Within PBE, C5Si3Ti2 [P3m1] (+2.4% strain applied along the [1-100] axis) is found to have an average transverse strain of -0.508 %.
Hf5N6Zr [P2/m] (sheared by +3.38% between the [010] and [001] axes) was studied in SCAN, where its electronic density of states near the Fermi level (within about 0.4 eV) equals 0.281 states/eV per atom.
Bi3Ga2In2P [Pmm2] (using the In2Al2PBi3 cell parameters) was studied in PBEsol, where its electronic density of states near the Fermi level (within about 0.2 eV) equals 0.101 states/eV per atom.
Within PBE+U, Li2Eu2Sn [Fdd2] is found to have a mean atomic volume of 28.7 Å3/atom.